When tetragonal Ba2AuGa7 intermetallic (No. 99) is calculated with r2SCAN, the occupation n_4p per Ga atom is 2.3 and the occupied Ga 4p band centre relative to EF is -3.09 eV. When tetragonal La3Mg2Ag intermetallic (No. 123) is calculated with r2SCAN, the unscreened free-carrier plasma energy ħω_p is 3.26 eV, the unscreened plasma energy (minimum over polarisation directions) is 2.99 eV, the lowest volume plasmon energy Ep is 4.91 eV, the width of the transparent window on the high-energy side of the plasmon is 0.00 eV, the plasmonic quality factor −ε1/ε2 at 633 nm is 0.46 and the solar absorptance of an opaque sample is 40 %.